1. hexagonal Fe6AlGe2 [P-62m]: AM05 density of states within about 0.2 eV of the Fermi level 0.818 states/eV per atom, spin polarisation near the Fermi level -42.20 %, largest spin moment on one atom 2.164 μB
2. tetragonal FePt6Ni [P4/mmm], biaxially strained by +1% in the (001) plane: PBEsol+SOC density of states within about 0.2 eV of the Fermi level 1.172 states/eV per atom, largest spin moment on one atom 3.115 μB, largest orbital moment on one atom, in size 0.093 μB
3. tetragonal MnCo3Pt2Ni2 [P-4m2], under 8 GPa pressure: DFT-r2SCAN density of states within about 0.2 eV of the Fermi level 0.550 states/eV per atom, spin polarisation near the Fermi level -50.19 %, largest spin moment on one atom 3.695 μB
4. cubic CoNi3Se4 [P-43m], under biaxial strain of -1.5% in the (110) plane, other dimensions fixed: DFT (LDA) density of states within about 0.2 eV of the Fermi level 0.859 states/eV per atom, spin polarisation near the Fermi level 16.32 %, largest spin moment on one atom 0.661 μB, magnetocrystalline anisotropy (positive for an easy axis) 0.001 meV/atom, magnetocrystalline anisotropy per volume (positive for an easy axis) 0.007 MJ/m³, orbital moment of the most magnetic element 0.025 μB